Simulation summary

Tl2CdAs2Te5 [R3m] was studied in HSE06 with spin-orbit coupling, where its direct–fundamental bandgap difference ΔE_g in HSE06 with SOC equals 0.17 eV and its valley splitting at the valence band maximum (HSE06) equals 97 meV.
PbAlIO6 [P312] was studied in HSE06 with spin-orbit coupling, where its direct–fundamental bandgap difference ΔE_g in HSE06 with SOC equals 0.19 eV and its valley splitting at the valence band maximum (HSE06) equals 2 meV.
Within HSE06 with spin-orbit coupling, TlCdAsTe3 [R3m] is found to have a direct–fundamental bandgap difference ΔE_g in HSE06 with SOC of 0.26 eV and a valley splitting at the valence band maximum (HSE06) of 0.000 meV.
Within HSE06 with spin-orbit coupling, ZnThTeO6 [P312] is found to have a direct–fundamental bandgap difference ΔE_g in HSE06 with SOC of 0.09 eV and a valley splitting at the valence band maximum (HSE06) of 84 meV.